Simulation summary

| Compound | System | Method | Remark | Vertical transition level for charge +2 to +1 above the VBM of 4H-SiC [eV] | Ionic relaxation energy in charge state +1 after a vertical transition from charge state +2 [eV] | Offset ΔQ of the potential energy minima in the configuration coordinate diagram, +2/+1 [amu^½ Å] |
|---|---|---|---|---|---|---|
| C-for-Si substitution in the near-interface region of the SiO2/4H-SiC(1-100) stack | 1.1 Å into the 4H-SiC from interface 1, at a site bonded to 3 C + 1 O | hybrid DFT (HSE06) | one site in one model; a metastable level; includes a wider rearrangement of the stack; its rebonding leaves an atom further out short of a bond; this method missed its lab check; includes rebonding | 1.74 | 1.55 | 11.7 |